Crystal & Space group & Case & Theory & Remark & Result \\
\hline
Pb2HfRuO6 & P4mm & - & RPBE & doubtful & spin polarisation near the Fermi level -44.17 % \\
orthorhombic Fe3Ni5Pt4 & Amm2 & +1.5% (010) biaxial strain & DFT-PBEsol & - & spin polarisation near the Fermi level -49.74 %; largest spin moment on one atom 3.020 μB; energy relative to the unstrained cell 6.359 meV/atom; mean in-plane stress, positive in tension 5.671 GPa \\
rhombohedral Cr2Hf2N5Nb & R3m & ε_biax = -3% in the (0001) plane, all other strains zero & DFT (LDA) & - & spin polarisation near the Fermi level 28.33 %; mean in-plane stress, positive in tension -23.98 GPa \\
rhombohedral Co5Mo3 & R32 & at the lattice parameters of W5Mo3 & DFT-PBEsol & - & spin polarisation near the Fermi level -11.65 %; largest spin moment on one atom 1.122 μB \\
Pb2FeN2 & I4/mmm & - & r²SCAN+rVV10 & doubtful & spin polarisation near the Fermi level -30.78 % \\
HfNb2VO8 & Cmmm & - & DFT-PBEsol & - & spin polarisation near the Fermi level 62.40 %; largest spin moment on one atom 1.443 μB \\
Sr2Fe2OS2F2 & I4/mmm & +1% uniaxial strain along [100] & DFT-PBE & doubtful & spin polarisation near the Fermi level -49.05 % \\
monoclinic KMnP2S7 & C2 & - & DFT (LDA) & doubtful: the average over energy may be far from the value at the Fermi level itself, and can even change the other way & spin polarisation near the Fermi level 89.19 % \\
orthorhombic AsMn2P & Pmn21 & - & DFT-PBE & - & spin polarisation near the Fermi level -52.14 %; largest spin moment on one atom 1.618 μB \\
cubic CdNi3O4 & Pm-3m & - & DFT-PBE & doubtful & spin polarisation near the Fermi level -60.11 %; largest spin moment on one atom 1.662 μB \\
rhombohedral LaMg2Ni9 & R-3m & -1% (0001) biaxial strain & DFT-PBEsol & doubtful & spin polarisation near the Fermi level -17.76 % \\
cubic CoMoSi & F-43m & - & revPBE & doubtful & spin polarisation near the Fermi level 48.70 % \\